DFT results

| crystal | case | method | remark | result |
|---|---|---|---|---|
| freestanding (100)-oriented film of rocksalt MgO (Fm-3m, 7 cation layers thick) | bare 3×3 supercell of 79 Å² with 1 Ba substituting for Mg, dopants in the surface cation layer | PBEsol on r2SCAN+rVV10 geometries | not checked against measurements | solution energy (taking up rock-salt BaO and giving off rock-salt MgO) -0.051 eV per Ba; change in the vacuum level difference across the slab relative to the undoped slab (surface closer to the dopants minus surface farther away) -1.30 eV |
| unsupported (110) slab of rutile TiO2 (space group P42/mnm) containing 6 cation layers | 2×1 surface cell, unpassivated surfaces, 1 Ba_Ti and 1 V_O per 38 Å² supercell, dopants in the central layers of the slab | PBEsol on r2SCAN+rVV10 geometries | not checked against measurements | solution energy (taking up rock-salt BaO and giving off rutile TiO2) 0.797 eV per Ba; abs. change in face-to-face E_vac offset (doped vs. undoped) 0.60 eV |
| a free-standing (-111) film of 6 cation layers cut from monoclinic (P21/c) Hf0.5Zr0.5O2 | Hf and Zr in alternate planes, bare, doped with 1 Ba for Hf and 1 O vacancy per 44 Å² cell, dopants in the second cation layer | r2SCAN+rVV10 | not checked against measurements | E_sol(Ba) per Ba, rocksalt BaO absorbed, monoclinic HfO2 expelled 1.592 eV per Ba; change in the vacuum level difference across the slab relative to the undoped slab (surface closer to the dopants minus surface farther away) -0.61 eV |